Computed values

AuFePd<sub>2</sub> (P4/mmm); PBEsol (remark: doubtful); mean carrier speed at the Fermi energy: 4.637 10⁵ m/s
MoNiGe2 (P4mm), on the lattice of MoNiCu2; HSE06; mean carrier speed at the Fermi energy: 4.963 10⁵ m/s
AgLaMgCa (P4mm); BEEF-vdW (remark: doubtful); mean carrier speed at the Fermi energy: 2.940 10⁵ m/s
PdAu (Pmmn); r2SCAN (remark: doubtful); mean carrier speed at the Fermi energy: 3.648 10⁵ m/s
RuY<sub>2</sub>Te (R-3m); PBEsol (remark: doubtful); mean carrier speed at the Fermi energy: 2.356 10⁵ m/s
InSc<sub>2</sub>Ag (P4/mmm); HSE06 (remark: doubtful); mean carrier speed at the Fermi energy: 5.033 10⁵ m/s
AgPd<sub>3</sub> (Pm-3m), -2.25% biaxial strain in the (001) plane; LDA (remark: doubtful); mean carrier speed at the Fermi energy: 3.029 10⁵ m/s
PdSr (R-3m); r²SCAN+SOC (remark: doubtful); mean carrier speed at the Fermi energy: 2.913 10⁵ m/s
TaW (Fd-3m); HSE06 (remark: doubtful); mean carrier speed at the Fermi energy: 7.526 10⁵ m/s
SnAs (P6<sub>3</sub>/mmc); vdW-DF3-opt1 (remark: doubtful); mean carrier speed at the Fermi energy: 8.974 10⁵ m/s
ZnAuRhZr (I-4m2); HSEsol; mean carrier speed at the Fermi energy: 3.045 10⁵ m/s
RhNiY (P-6m2), on the lattice of YNiCu; r2SCAN; mean carrier speed at the Fermi energy: 1.918 10⁵ m/s; largest local magnetic moment (spin contribution): 0.000 Bohr magnetons
CuSn (R-3m); HSE06 (remark: doubtful); mean carrier speed at the Fermi energy: 14.36 10⁵ m/s
AlPt (Pm-3m), on the lattice of ScPt; r2SCAN (remark: doubtful); mean carrier speed at the Fermi energy: 9.471 10⁵ m/s
RhYC<sub>2</sub> (Amm2), -2% uniaxial strain along [010]; PBEsol (remark: doubtful); mean carrier speed at the Fermi energy: 3.494 10⁵ m/s
InCuSn<sub>2</sub> (P4/mmm); r2SCAN (remark: doubtful); mean carrier speed at the Fermi energy: 10.58 10⁵ m/s